Task: estimate the DFT (PBE) result for Hg1 S1 Se1 Zn1 (P3m1, No. 156).
Answer: calculated electronic band gap 0.00 eV

Q: What does LDA+U give for Zr2TiSnO8 (I-4m2)?
A: The volume is 12.5 A^3/atom.

Q: What does r2SCAN meta-GGA give for a (001) film of Ag2 Al3 (film thickness ~10 Å, plane indexed on the ordered lattice, Sn replacing the outermost Al atoms)?
A: The near-Fermi-level density of states (DOS, window half-width ≈ 0.2 eV) is 0.299 states/eV per atom.

Task: estimate the PBE0@PBE result for the (110) facet of zinc-blende SiGe (F-43m, No. 216) (4.0 Å thick hydrogen-passivated film).
Answer: calculated direct gap E<sub>g</sub>,dir 3.611 eV

Q: What does MACE-MPA-0 (machine-learned potential) give for indium at the antimony position (In<sub>Sb</sub>) in N2 Sb1 Th2 (I4/mmm, No. 139) (-2% biaxial strain in the (001) plane, 1/5 doping)?
A: The substitutional energy is 0.81 eV.

Q: What does PW91 give for Nd1 Ni2 Si2 (I4/mmm, No. 139)?
A: The near-Fermi-level density of states (DOS, window half-width ≈ 0.2 eV) is 3.299 states/eV per atom, the spin polarisation in the vicinity of the Fermi level is 74.64 % and the largest atomic spin magnetic moment is 3.114 Bohr magnetons.

Task: estimate the r2SCAN meta-GGA result for hafnium at the tantalum position (Hf<sub>Ta</sub>) in Li5 O5 Ta1 (C2/m, No. 12) (1/6 substitution).
Answer: net spin magnetic moment per cell 1 Bohr magnetons and largest atomic spin magnetic moment 0.173 Bohr magnetons

Q: What does DFT (PBEsol) give for a (111) film of Ni3Ga (about 8 Å thick, with Al for the outermost Ga)?
A: The work function is 4.93 eV.

Task: estimate the DFT-LDA result for the (001) surface of TiNbN2 (I41/amd) (10.7 Å film) (remark: doubtful: it includes the strain energy of another functional's geometry).
Answer: surface energy γ 1.68 J/m²

Task: estimate the DFT (PBEsol) result for KCoMnAs2 (I-4m2).
Answer: lowest zone-centre optic mode frequency (negative when imaginary) 110.4 cm^-1

Task: estimate the DFT (PBE) result for rock-salt ScSb (Fm-3m).
Answer: unit-cell edge length a 5.878 Å, density 5.451 g cm⁻³, nearest-neighbor distance averaged over all atoms 2.939 Å and closest atom–atom distance 2.939 Å
When it is measured, a = 5.859 Å (NaCl type).

Q: What does MACE-MPA-0 (machine-learned potential) give for the neutral selenium vacancy (V<sub>Se</sub>) in Cd1 Pb2 S2 Se1 (P-3m1, No. 164) (24-atom simulation cell, with respect to the elemental phases)?
A: The formation energy is 1.79 eV.